First-principles data

Bis(cyclopentadienyl)ruthenium adsorbed on a full inhibitor layer of bis(dimethylamino)dimethylsilane (bound by SiMe2(NMe2)2 → SiC6H17N2* + ½ H2; 1.9 per nm²), less one molecule per cell, on bare ruthenium(0001) (surface cell area 1.57 nm², p = 10 Pa) was studied in transition-state theory on r²SCAN+rVV10 (remark: not checked against measurements; it binds more strongly between the inhibitors; rates may be too high at low temperature; with estimated vibrations), where its log10(θ) at adsorption-desorption equilibrium for the intact molecule, 250 °C, reactions ignored equals -3.1.
Within r²SCAN+rVV10//rev-vdW-DF2, Ir(EtCp)(cod) adsorbed on Ir(111) (cod: 1,5-cyclooctadiene) (remark: the same calculation in rev-vdW-DF2 missed its lab check) is found to have a surface binding energy of the adsorbate, Eb (negative if bound) of -1.66 eV and a ΔEf (vs. Ir(s), CH4(g), H2(g)) of 15.62 eV.
The reaction N-H* + AlMe3 → N-AlMe2* + CH4 (AlMe3 = trimethylaluminium) on amorphous Si3N4 with 4.3 NH2 and 4.3 NH per nm² (1.16 nm² cell) was studied in r²SCAN+rVV10 (remark: one patch of a glass that a learned potential made; the slab has a lower form), where its dTS(H–C) of the bond formed in the reaction equals 1.42 Å, its dTS(Al–N) of the bond formed in the reaction equals 1.86 Å, its dTS(N–H) of the bond cleaved in the reaction equals 1.32 Å, its dTS(Al–C) of the bond cleaved in the reaction equals 2.18 Å, its lower bound on the saddle-point imaginary frequency equals 1101 cm⁻¹ and its zero-point energy difference between the transition state and the separated reactants equals 0.00 eV.
Within GGA-PBEsol, the band of the rock of CH3 bonded to C (mixed with the C-C stretch of CH3 bonded to C; rock of CH3 bonded to N; the 2nd highest in wavenumber of 4 such; 4 modes per cell) at the reacting site after the step Si-H* + Hf(NEtMe)4 → Si-Hf(NEtMe)3* + HNEtMe on H-passivated Si(100)-2×1 surface made up of H–Si–Si–H dimers (1.2 nm² surface cell) (remark: not checked against measurements; the product may have lower forms) is found to have an integrated IR absorption intensity per cell, polarised along the surface normal of 1.8 km/mol.
a slab model of the tetragonal ZrO2 (001) surface (P42/nmc, free-standing, 5 cation layers) (clean slab, indexed to a 3.6 × 3.6 × 5.2 Å bulk cell) was studied in r²SCAN+rVV10 (remark: not checked against measurements), where its average Bader charge on the cations of cation plane 1, counting inwards from the surface (mean of the two sides) equals 2.60 e, its average Bader charge on the cations of cation plane 2, counting inwards from the surface (mean of the two sides) equals 2.67 e and its average Bader charge on the cations of cation plane 3, counting inwards from the surface (mean of the two sides) equals 2.68 e.
the gas-phase dissociative ionization e⁻ + IrCp(CO)(OH2) → Ir(CO)(OH2)⁺ + Cp + 2 e⁻ was studied in B2GP-PLYP-D3(BJ)//ωB97X-D3(BJ) (remark: not checked against measurements), where its thermochemical threshold at 0 K equals 10.90 eV.
an a-HfO2/a-InGaZn4O7 stack (interface (1)) was studied in HSE (remark: one small model of the interface; this method missed its lab check), where its valence band offset, EV(a-InGaZn4O7) − EV(a-HfO2) equals -0.30 eV and its conduction band offset, EC(a-HfO2) − EC(a-InGaZn4O7) equals 3.38 eV.
Within a collision-limit estimate on ωB97M-V//PBE0-D3(BJ), the gas-phase reaction Si(OSiMe3)4 → Si(OSiMe3)3 + OSiMe3 (remark: not checked against measurements) is found to have a log10 of an upper bound on the high-pressure rate constant in s⁻¹ at 200 °C of -47.7, a log10 of an upper bound on the high-pressure rate constant in s⁻¹ at 300 °C of -35.8 and a log10 of an upper bound on the high-pressure rate constant in s⁻¹ at 400 °C of -27.5.
Within HSE06 on r²SCAN geometries, an O atom (bonded to 3 In and 1 Ga; 2.45 Å from the defect) at interstitial H (charge -1; as a hydroxyl; nearest metals Zn at 2.4 Å, In at 2.5 Å, Zn at 2.5 Å, Zn at 2.9 Å and Ga at 3.1 Å) in low-density amorphous structure of InGaZnO4 at 4.75 grams per cubic centimetre (remark: such values missed their lab check; a learned potential made the glass; metals trap two of the electrons, and in HSE06 such forms are almost never as stable as charge +1) is found to have a nuclear quadrupole coupling constant C_Q of ¹⁷O of 2.18 MHz.
Within GGA-PBEsol, Re on Al's site in Al (space group Fm-3m) (remark: this method missed its lab check) is found to have a hydrostatic strain-induced shift in formation energy at ΔV/V = -1.5% of -66 meV, a hydrostatic strain-induced shift in formation energy at ΔV/V = +1.5% of 69 meV, a change in defect formation energy at -2% biaxial strain in the (111) plane of -101 meV, a change in defect formation energy at +2% biaxial strain in the (111) plane of 100 meV, a strain-induced shift in formation energy, uniaxial stress along [100], ε = -1% of -10 meV and a strain-induced shift in formation energy, uniaxial stress along [100], ε = +1% of 19 meV.
Substitutional Ge on the C site at the (3,1) single Shockley stacking fault on the (0001) plane in hexagonal SiC (space group #186) (4H structure, Zhdanov indices listed towards the silicon face, 0 charge state, its cubic site in the unfaulted crystal taken as zero) was studied in HSE06 on r²SCAN geometries (VASP) (remark: not checked against measurements), where its E_seg (cubic stacking, 0.9 Å from the fault midplane toward the cation face) equals 0.009 eV, its E_site (cubic stacking, 1.6 Å from the fault midplane toward the anion face) equals 0.015 eV and its site energy ΔE in a hexagonal (h) stacking environment, 3.5 Å from the centre of the planar defect towards the cation-terminated face equals -0.001 eV.
Within r²SCAN+rVV10 + transition-state theory with a kT/h prefactor, V_O defect in the interface region of Al2O3 on Al0.25Ga0.75N(0001) (0.8 Å into the amorphous Al2O3 from interface 1, the Ga face, (0001), of Al0.25Ga0.75N against Al2O3, total charge 0, reaction: the O vacancy + H2 → 2 H on its cations) (remark: one path at one site in one model; an end point may not be fully relaxed; more than one step, with one saddle converged; the path dips below its end; the products have a lower arrangement; not checked against measurements) is found to have a common logarithm of the zero-point-corrected back-reaction rate in s⁻¹ at 125 °C of 3.5 and a common logarithm of the zero-point-corrected back-reaction rate in s⁻¹ at 400 °C of 7.6.
substitutional S on Sc sites at the Al3Sc(111)/TiN(111) interface (Ti-terminated TiN) (interfacial solute density of one atom per 0.87 nm², 1:4 surface cells in coincidence at 0°, TiN side strained by -3.4% and -3.4%) was studied in RPBE (remark: the same calculation in r2SCAN missed its lab check; an idealized interface, with no sites tried inside the TiN; the conductor would break within itself first), where its change in ideal work of separation per segregant atom, Rice-Wang thermodynamic model, segregant on the Al3Sc fracture surface (negative if embrittling) equals 0.16 eV.
the gas-phase reaction AlCl2(NEt2) → AlHCl2 + EtN=CHMe was studied in r²SCAN-D4//PBE0-D3(BJ) (remark: not checked against measurements), where its ΔH_298K for the reaction equals 163.4 kJ mol⁻¹.
gaseous AsH2Cl⁺ (doublet, cation of: chloroarsine) was studied in ωB97X-D3(BJ), where its net atomic charge of arsenic in the Hirshfeld scheme equals 0.62 e, its partial charge per H atom (Hirshfeld) equals 0.11 e, its net atomic charge of chlorine in the Hirshfeld scheme equals 0.16 e, its Hirshfeld spin population ρ_spin(As) equals 0.68, its Hirshfeld ρs per H atom equals 0.06 and its Hirshfeld spin population ρ_spin(Cl) equals 0.20.
dissociative ionization of gas-phase AlClBr2 by electron impact to give AlBr2⁺ + Cl + 2e⁻ was studied in B2GP-PLYP-D3(BJ)//ωB97X-D3(BJ) (remark: not checked against measurements), where its thermochemical threshold at 0 K equals 12.34 eV.
Within r²SCAN, the fcc Cu(111) / 7 atomic planes of Ta-terminated rock-salt TaN(111) / 4 atomic planes of hcp Ru(0001) / fcc Cu(111) junction (listed from the bottom up, matched at 13:9:12:13 surface cells, strained by up to 1.6%, each crystal's close-packed rows turned from the last one's by 14° then 30° then 16°, the two leads aligned) (remark: an idealized interface; a lower structure may exist) is found to have a d_int (lower Cu to TaN) of 2.20 Å, a min. Cu-N interatomic distance, Cu/TaN (bottom interface) of 3.46 Å and a min. Cu-Ta interatomic distance, Cu/TaN (bottom interface) of 2.47 Å.
MoCl5 adsorbed on a full inhibitor layer of trichloro(propyl)silane (bound by Si(nPr)Cl3 → SiC3H7* + 3 Cl*; 1.3 per nm²), less one molecule per cell, on bare tungsten(110) (surface cell area 1.48 nm²) was studied in r²SCAN+rVV10 (remark: not checked against measurements; the inhibitors move aside, over an unknown barrier), where its molecular E_ads, negative for exothermic adsorption equals -6.73 eV.
gaseous Al(C2H5)Cl2 was studied in ωB97X-D3(BJ), where its permanent electric dipole moment (μ) equals 2.18 D.
Within B3LYP-D4/C-PCM, the second transition state in the aqueous cleavage of the Si-Si bond of Si(SiH3)F2-SiH3 (a cluster model of silicon) by OH⁻ with N(CH3)4⁺ (3 further explicit waters, etchant at 1 mol/L, its parts already together, associative path; at this point: Si-Si breaks and H transfer) is found to have an internuclear distance of the scissile Si–Si bond to the leaving group of 3.474 Å and a magnitude of the imaginary vibrational frequency of 70 cm⁻¹.
CaSnO3 (structure type: defect pyrochlore) (stress-free, space group Fd-3m) was studied in r²SCAN+rVV10 (remark: not checked against measurements; the defect-pyrochlore cell's phonons weren't tested), where its average Ca bond length equals 2.463 Å, its ECoN(Ca) equals 6, its average Sn bond length equals 2.062 Å and its ECoN(Sn) equals 6.
Within PBEsol on rescaled r²SCAN geometries, a free-standing 0.46 nm diameter [2-1-10] nanowire of VSi2 (space group P6222) (6 atoms per repeat, as V2Si4) (remark: its moments gain little, and may vanish with more k-points) is found to have a broadened density of states at the Fermi level (EF in the band gap) of 0.0800 states/(eV atom).
A freestanding 1.77 nm (001) film of tetragonal NbAs (space group #109) (asymmetric slab of 12 atomic layers, ordered H adlayer (8.3 atoms/nm²) on the Nb-terminated top surface, 300 K, transport along the lower-conductivity in-plane <100> direction) was studied in PBEsol + non-self-consistent spin-orbit coupling on rescaled r²SCAN geometries (remark: not checked against measurements; functionals differ widely on its moments), where its ballistic conductance per width G/W at -0.2 eV relative to the Fermi level equals 7.75 G₀/nm, its ballistic conductance per width G/W at -0.1 eV relative to the Fermi level equals 7.64 G₀/nm, its ballistic conductance per width G/W at +0.1 eV relative to the Fermi level equals 4.49 G₀/nm and its ballistic conductance per width G/W at +0.2 eV relative to the Fermi level equals 3.20 G₀/nm.
Within PBEsol (partly with r²SCAN force constants) + T-matrix and Boltzmann transport, O incorporated on the As sublattice (OAs) in zinc-blende GaAs (space group #216) (defect charge +1, carrier-phonon scattering not included) (remark: the same calculation in r2SCAN missed its lab check on dopants that give free carriers; the defect's scattering is probably a little low) is found to have a phonon thermal conductivity at 300 K and a defect density of 1 × 10¹⁷ cm⁻³ of 35.8 W/m·K, a κL at 300 K with 1 × 10¹⁸ defects/cm³ of 35.0 W/m·K, a lattice heat conductivity for 1 × 10¹⁹ defects per cubic centimeter at 300 K of 30.0 W/m·K, a lattice thermal conductivity κL (300 K, 1e20 defects/cm³) of 17.4 W/m·K and a 300 K lattice thermal conductivity at a defect density of 1E21 cm-3 of 6.75 W/m·K.
The vacancy-C pair (VO–CO) in m-HfO2 (charge -1, spin 1/2, on the O site with 4 Hf at a mean 2.20 Å and the O site with 3 Hf at a mean 2.08 Å, about C1 symmetry, nucleus: Hf with 6 O at 2.09 to 2.29 Å and 1 C at 2.17 Å, 6.12 Å from the atom with the most spin) was studied in r²SCAN on HSE06 geometries, where its N↑ − N↓ in the atom's Voronoi cell equals 0.017 electrons.
gaseous AlMe2(OCH2CF3)⁻ (doublet, anion of: dimethyl(2,2,2-trifluoroethoxo)aluminium) was studied in ωB97X-D3(BJ), where its ZPE correction equals 3.201 eV.
B32 LiAl was studied in r²SCAN + Boltzmann transport (remark: this method missed its lab check), where its electron mean free path at 295 K, ρλ/ρph equals 10.9 nm and its current-weighted average mean free path of electrons at 295 K equals 14.2 nm.
2H-MoS2 (P63/mmc) with P on 2.08% of the S sites (7.7×10²⁰ cm⁻³) (bulk layered crystal, periodic array of neutral dopants, at the undoped r2SCAN+rVV10 lattice, no spin-orbit coupling) was studied in TASK on r²SCAN+rVV10 geometries (remark: not checked against measurements), where its valence band maximum minus Fermi energy for the pristine crystal with an equal number of holes in the rigid-band picture equals 0.400 eV and its electronic density of states at EF from the undoped band structure, held rigid with the same number of valence band holes equals 3.2e+21 per eV per cm³.
the dissociation step *CCHCHCCO → *CCHCHC + *CO on the (211) facet of Rh was studied in rev-vdW-DF2, where its breaking C–C bond length in the transition state equals 1.67 Å, its magnitude of the imaginary frequency at the transition state in the rigid-slab approximation equals 336 cm⁻¹, its net Bader charge of the adsorbate at the transition state equals -0.91 e and its zero-point energy correction to the forward activation energy equals -0.07 eV.
The reaction O-H* + Ti(NMe2)4 → O-Ti(NMe2)3* + HNMe2 (Ti(NMe2)4 = tetrakis(dimethylamido)titanium) on amorphous SiO2 surface with an OH density of 4.1 nm⁻² (surface cell area 1.45 nm², p = 10 Pa) was studied in transition-state theory on r²SCAN+rVV10 (remark: this method missed its lab check on sticking probabilities; a higher saddle may lie on the way; an unconfirmed saddle; one patch of a glass that a learned potential made; the saddle may be that of another motion; the slab has a lower form; with estimated vibrations), where its log10 of the prefactor of the reaction from the adsorbed state in s⁻¹ at 250 °C equals 9.8, its base-10 logarithm of the unimolecular rate constant from the adsorbed state in s⁻¹ at 250 °C equals 10.1, its log10 of the reverse rate constant in s⁻¹ at 250 °C equals 10.2 and its base-10 logarithm of the reactive sticking coefficient, 250 °C equals 0.0.
single Zn atom on freestanding graphene with an alternating N/O-substituted divacancy of 4 rim atoms was studied in HSE06+rVV10 on r²SCAN+rVV10 geometries (remark: the same calculation in r2SCAN+rVV10 missed its lab check), where its binding energy at the global-minimum site with respect to the free atom, positive if bound equals 1.15 eV, its energy of the transition state for crossing the sheet, with the free atom as zero equals -0.48 eV, its ΔE_min (ref. adatom on pristine sheet) equals -0.99 eV and its energy at the through-sheet saddle point with respect to an adatom on the defect-free sheet equals -0.32 eV.
Within optB88-vdW//rev-vdW-DF2, CH2 adsorbed on (10-11)-oriented ε-TaN terminated by nitrogen atoms (remark: the same calculation in rev-vdW-DF2 missed its lab check) is found to have an E_f (vs. CH4(g), H2(g)) of 0.00 eV.